Calculated properties

SiMe3Cl adsorbed on Pt(111), with a quarter layer of O in fcc hollows (2×2), coverage 0.94 × 10¹⁴ cm⁻², molecular state
functional: r2SCAN+rVV10
remark: not checked against measurements; at best metastable, as a reacted form is lower in r2SCAN+rVV10
adsorption energy E_ads (negative = exothermic): -0.77 eV

argutite (GeO2), vanadium dopant on a Ge site, μ_tot(q = +1) = 0 μB, μ_tot(q = 0) = 1 μB
functional: DD-r2SCAN
remark: such barriers missed their lab check, and real ones can be far lower
classical electron capture barrier at charge +1 from the configuration coordinate diagram: 1.37 eV
activation barrier for capture of an electron at charge +1, Marcus model: 2.08 eV
classical hole-capture energy barrier from the crossing of the configuration-coordinate curves, initial charge 0: 0.01 eV
Marcus barrier for valence-band hole capture by the 0 charge state: 0.00 eV

α-cristobalite SiO2(101) with 4.9 single silanols per nm², reaction O-SiH2Me* + O3 → O-SiH2(OOOMe)* (oxidant's insertion; following O-H* + SiH3Me → O-SiH2Me* + H2; the grafted Si is bonded to one O of the surface), 1.63 nm² cell
functional: RPBE//r2SCAN+rVV10
remark: not checked against measurements; a lower path may exist; one determinant describes ozone poorly
ΔE‡ (from the adsorbed state): 0.78 eV
transition-state energy relative to the separated reactants: 0.92 eV
barrier for the reverse reaction: 3.02 eV
overall energy barrier (largest rise from any state to a later one): 0.92 eV

AlRu (Pm-3m), vacancy-mediated migration of Sb, initial configuration Sb on Ru site plus V(Ru), ground-state pair has Sb shifted to the Al site
functional: optB86b-vdW on r2SCAN geometries
remark: the same calculation in r2SCAN missed its lab check; may not be converged with the cell's size; an upper bound
activation energy for diffusion with a frozen-in vacancy concentration: 2.21 eV

HfO2(-111) (monoclinic, fluorinated, 18.3 F/nm²), one impact of a neutral 25 eV Br atom, θ = 0° from the surface normal, impact parameter b = 1.14 Å (F, height 1.0 Å) and 1.30 Å (Hf, depth 0.5 Å), T_slab = 0 K, depth = 0 at the topmost host atom, negative above
functional: r2SCAN molecular dynamics
remark: one trajectory, not a mean
depth of the projectile at t = 1.2 fs: -4.19 Å
depth of the projectile at t = 9.3 fs: -3.56 Å
depth of the projectile at t = 17.4 fs: -2.93 Å
depth of the projectile at t = 25.6 fs: -2.30 Å
depth of the projectile at t = 34.7 fs: -1.68 Å
depth of the projectile at t = 45.1 fs: -1.07 Å

Ga on Si's site near the interface of Si3N4 on the polar faces of Al0.25Ga0.75N, 1.9 Å into the amorphous Si3N4 from interface 1, the metal face, (0001), of Al0.25Ga0.75N against Si3N4, at a site bonded to 4 N, Fermi level at the VBM of Al0.25Ga0.75N, against α-Ga and Si
functional: r2SCAN
remark: one site in one model; includes a wider rearrangement of the stack; the defect moves or rebonds away from this site; not checked against measurements
defect formation energy in charge state +1: 2.25 eV

bare monoclinic ZrO2(001), ordered monolayer of the phosphonic acid C8H19O3P (R-PO(OH)2 → RPO3H* + H*, R = octyl, H* on a surface anion)
functional: r2SCAN+rVV10 on rev-vdW-DF2 geometries
remark: not checked against measurements; the surface may rebuild to a lower form; a small difference, which magnifies errors; at one density or more, protons moved, so the layer isn't quite the equation's product; at one density or more, includes a rearrangement of the surface
ΔE per added molecule (2.48 → 3.73 molecules/nm², ΔE < 0 favorable): -3.5 eV

the gas-phase reaction Rh(C5Me5)(cod) → Rh(cod) + C5Me5, cod: 1,5-cyclooctadiene
functional: a collision-limit estimate on PBE0-D3(BJ)
remark: not checked against measurements
log10 of the upper limit to the high-pressure-limit rate constant (s⁻¹) at 200 °C: -20.4
log10 of the upper limit to the high-pressure-limit rate constant (s⁻¹) at 300 °C: -13.2
log10 of the upper limit to the high-pressure-limit rate constant (s⁻¹) at 400 °C: -8.2

C-on-O substitutional defect near the amorphous SiO2/amorphous InGaZnO4 heterointerface, d_int = 1.7 Å (in a-InGaZnO4, from interface #1)
functional: r2SCAN
remark: one site in one model; one charge is only metastable; includes a wider rearrangement of the stack; an unsure charge correction; the same calculation in HSE06 missed its lab check
E(+4/+3) − EV, with EV of amorphous InGaZnO4: 2.87 eV

reaction Al(C2H5)* → Al* + C2H5* on Al/Cu-terminated η2-CuAl(001) (axes b < c < a)
functional: harmonic transition-state theory on rev-vdW-DF2
remark: this method missed its lab check on barriers
log10 of the forward rate coefficient in s⁻¹ at 200 °C: 8.7
log10 of the forward rate coefficient in s⁻¹ at 300 °C: 9.3
log10 of the forward rate coefficient in s⁻¹ at 400 °C: 9.7
log10(k_rev/s⁻¹) at 300 °C, per site at unit coverages: 7.8

bare AlAs(001)-c(4×4)β, reaction Al(CH3)3(g) → Al(CH3)2* + CH3* (dissociative adsorption) at the two atoms of one dimer (bare As and bare As), the dimer sits at the centre of its block, 1.28 nm² lateral cell
functional: r2SCAN+rVV10
remark: this method missed its lab check on barriers
intrinsic activation energy (adsorbed state to transition state): 1.39 eV
transition-state energy relative to the separated reactants: 0.75 eV
activation energy of the backward reaction: 1.92 eV
overall energy barrier (largest rise from any state to a subsequent one): 1.39 eV

isolated Ge adatom on single-layer MoTe2
functional: r2SCAN+rVV10
remark: this method missed its lab check on barriers; functionals disagree on its spin
lowest hopping diffusion barrier: 0.135 eV

gas-phase dissociative ionization e⁻ + Pt(CO)2(NMe3) → Pt(CO)(NMe3) + CO⁺ + 2 e⁻
functional: ωB97M-V//ωB97X-D3(BJ)
remark: not checked against measurements
thermochemical threshold at 0 K: 14.82 eV

gas-phase dissociative ionization e⁻ + TiF2(NMe2)2 → TiF2(NMe2) + NMe2⁺ (rearranged) + 2 e⁻
functional: PBE0-D3(BJ)//ωB97X-D3(BJ)
remark: not checked against measurements
thermochemical threshold at 0 K: 8.93 eV

GaEt3 adsorbed on bare rutile TiO2(110), coverage 0.87 per nm², reacted: split into GaC4H10 (on O) and C2H5 (on O), 1 Ga-C bond opened
functional: RPBE-D3//r2SCAN+rVV10
remark: not checked against measurements; electrons probably enter the slab's conduction band, so it's sensitive to the cell and method; depends on the slab's thickness; other products may be lower
reactive adsorption energy relative to the gas-phase molecule (negative = exothermic): -1.79 eV

interstitial H in amorphous In-Hf-Zn oxide (In:Hf:Zn = 3:1:2), mean over sites
functional: HSE06 (relaxed in HSE06)
remark: a learned potential made the glass; not checked against measurements; the RPA puts such levels lower in energy
conduction band minimum minus the (+1/-1) transition level (hydride centers only at charge -1): -0.57 eV

pristine (10-10) face of AlN, ordered monolayer of the thiol C12H23F3S (R-SH → RS* + H*, R = 12,12,12-trifluorododecyl, H* on a surface anion), 2-molecule cell, 4.32 molecules/nm²
functional: optB88-vdW on rev-vdW-DF2 geometries
remark: this kind of calculation missed its lab check; such changes were mostly too negative
work function change upon coating (vacuum level shift, no band bending): 1.41 eV

the reaction WBr5(g) + 5/4 N2H4(g) → W(s) + 5/4 N2(g) + 5 HBr(g)
functional: ωB97M(2) with measured sublimation enthalpies
remark: the same calculation in ωB97M-V missed its lab check
change in enthalpy on reaction, ΔH, at 298 K: -0.50 eV

V2N (P-31m), O_i defect, another low-energy configuration, substitutional O on the N sublattice with the ejected N left off-lattice, O with 6 V and 1 N neighbors and 0.17 Å from the closest N site of the perfect crystal
functional: PBEsol on rescaled r2SCAN geometries
remark: not checked against measurements
energy above the r2SCAN ground-state configuration (O coordinated by 6 V and 2 N, ZPE not included): 0.07 eV

SiO2/Si(001) (model 2), Si dangling bond (backed by three Si, a centre of the Pb family) with added H near the interface, depth in Si = 1.1 Å, relative to interface 1
functional: HSE06
remark: one site in one model; shallow levels aren't counted; a lower structure may be missing
most stable charge state over the full Si bandgap: 0.00 e

aqueous In(OH)F(H2O)-NHIn(OH)2(H2O) + HCl reaction (In–N cleavage, InN cluster model), route starting with metal binding of the new group, in 1 M pre-associated etchant with 3 extra explicit solvent waters
functional: r2SCAN-D4/SMD//B3LYP-D4
remark: this method missed its lab check; the vibrations don't confirm a saddle; includes the metal's uptake of water; the metal may hold too few waters; forms with a further bridge, which can be much lower, were left out
relative Gibbs energy of TS1 (In-Cl formation, 25 °C, separated reactants taken as zero): -75.4 kJ mol⁻¹

the reaction Si2H6* → SiH3SiH2* + H* on Ni/Si-terminated NiSi(111) precovered with 6.9 Cl per nm², 1.16 nm² cell
functional: harmonic transition-state theory on optB88-vdW//rev-vdW-DF2
remark: the same calculation in rev-vdW-DF2 missed its lab check on clean surfaces' barriers; the surface itself rearranges; any barrier to entering the layer is left out
log10 of the reactive sticking coefficient at 300 °C, neglecting site blocking by the layer: -4.2

the gas-phase protolysis TiI4 + CH3CH2OH → Ti(CH3CH2O)I3 + HI
functional: transition-state theory with Eckart tunneling on ωB97M-V//ωB97X-D3(BJ)
remark: this method missed its lab check on rates
log10 of the fraction of collisions leading to reaction at 100 °C (high-pressure limit): -7.0
log10 of the fraction of collisions leading to reaction at 200 °C (high-pressure limit): -6.6
log10 of the fraction of collisions leading to reaction at 300 °C (high-pressure limit): -6.3
log10 of the fraction of collisions leading to reaction at 400 °C (high-pressure limit): -6.1

Rh(acac)2 + H → Rh(acac) + H(acac) (all species adsorbed on Rh(100)), Hacac: acetylacetone (enol), acac: acetylacetonate
functional: harmonic transition-state theory on optB88-vdW//rev-vdW-DF2
remark: the same calculation in rev-vdW-DF2 missed its lab check on barriers; the saddle is only one stage's, and another may be higher; DFT didn't follow the whole path
log₁₀(k1/s⁻¹), forward step, per site with θ = 1 for each adsorbed reactant, T = 200 °C: 1.7
log₁₀(k1/s⁻¹), forward step, per site with θ = 1 for each adsorbed reactant, T = 300 °C: 3.7
log₁₀(k1/s⁻¹), forward step, per site with θ = 1 for each adsorbed reactant, T = 400 °C: 5.2
log10(k_rev/s⁻¹) at 300 °C, per site at unit coverages: 3.8

Si DB (three Si back bonds) with the DB atom replaced by B near the Al2O3/Si(001) interface, d = 0.9 Å into Si, interface 1: upper Si(001)/Al2O3
functional: HSE06
remark: one site in one model; one charge is only metastable; this method missed its lab check
Et − Ev (-1/-2), Si: 1.48 eV

zircon (ZrSiO4), C_i defect
functional: HSE06
remark: a lower state may be missing; the host's gap may be too narrow; this method missed its lab check
(+4/+2) thermodynamic transition level above the valence band edge: 2.51 eV
(+4/+2) thermodynamic transition level below the conduction band edge: 3.95 eV
(+2/0) thermodynamic transition level above the valence band edge: 3.24 eV
(+2/0) thermodynamic transition level below the conduction band edge: 3.22 eV
(0/−1) thermodynamic transition level above the valence band edge: 4.06 eV
(0/−1) thermodynamic transition level below the conduction band edge: 2.40 eV

gaseous BH3(OH2), name: aquatrihydridoboron
functional: binary-encounter-Bethe (BEB) theory on G0W0 levels//ωB97X-D3(BJ)
remark: not checked against measurements
total EI cross section (12 eV): 0.119 Å²
total EI cross section (15 eV): 0.852 Å²
total EI cross section (20 eV): 2.15 Å²
total EI cross section (30 eV): 4.08 Å²
total EI cross section (50 eV): 5.58 Å²
total EI cross section (70 eV): 5.89 Å²

ferroelectric Pca2_1 ZrO2(001) film sandwiched between W(110) electrodes under short-circuit conditions, 8 cation planes thick, bcc W strained to fit the film, abrupt single-domain model, polarization counted from cubic fluorite, with 1/2 N added for each outermost cation at its top interface, polarized toward the top interface
functional: LDA on r2SCAN+rVV10 geometries
remark: not checked against measurements
change in electron barrier height at the top interface relative to the stoichiometric interface: -0.40 eV

Hf0.5Zr0.5O2:Sn (Pca2₁, Sn on 6.25% of cation sites), Hf15Zr15Sn2O64 SQS (one configuration), (001) film strained biaxially by +2%, collective polarization reversal, o-t-o path
functional: r2SCAN+rVV10
remark: not checked against measurements; the path passes a structure below both polar states; the tetragonal structure is no minimum here, so the path may pass by others
energy barrier to polarisation reversal, ΔEb: 52.7 meV per formula unit

near-interfacial V_O center in the Al2O3 (amorphous)/β-Ga2O3(-201) stack, 5.0 Å into the amorphous Al2O3 from interface 1, total charge +2, reaction: H in the O vacancy + H on a nearby anion → the vacancy + H2
functional: HISS
remark: one path at one site in one model; not checked against measurements
Ea (forward): 0.28 eV
reverse energy barrier: 1.20 eV
ΔE = E_final − E_initial: -0.92 eV

reaction Ni(CH2CHCH2)2* → Ni(CH2CHCH2)(CH2CCH2)* + H* on Ni-terminated δ-Ni2Si(100) (axes b < a < c) precovered with 2.9 N(CH3)2 per nm², A = 1.05 nm²
functional: harmonic transition-state theory on RPBE//rev-vdW-DF2
remark: the layer rearranges into a higher form than its reference, and a lower one may exist; an adsorbed state may be short-lived; may be too fast, as any rise to the separated fragments isn't counted; the reactant is unbound in this method, so this means little
log10 of the forward rate coefficient in s⁻¹ at 200 °C: 4.4
log10 of the forward rate coefficient in s⁻¹ at 300 °C: 6.0
log10 of the forward rate coefficient in s⁻¹ at 400 °C: 7.1

WOF4* + H* → WOF3* + HF* step on Si-terminated WSi2(112) (tetragonal phase) at 7.2 nm⁻² H precoverage, A = 1.24 nm²
functional: optB88-vdW//rev-vdW-DF2
remark: the same calculation in rev-vdW-DF2 missed its lab check on clean surfaces' barriers; the layer rearranges into a higher form than its reference, and a lower one may exist
reaction barrier referenced to the separately adsorbed reactants: 1.51 eV